Calculated properties

Task: estimate the HISS result for Cu2Au6In in No. 71 (remark: doubtful: the cell and its end members may not have kept one structure).
Answer: energy relative to the composition-weighted average of Cu8In and Au8In in their I4/mmm forms -35.54 meV per atom